Calculated properties

compound, case, functional, remark, "log10 of the rate constant in s⁻¹ (300 °C, in 100 Pa of N2)"
gas-phase reaction AlH2(dmap) → AlH(CH3N(CH2)CH2CH(CH3)O) + H2, dmap: 1-dimethylamino-2-propoxide, transition-state theory on r2SCAN-D4//PBE0-D3(BJ) with Lindemann falloff, the same calculation in ωB97M-V missed its lab check on main-group rates, -6.0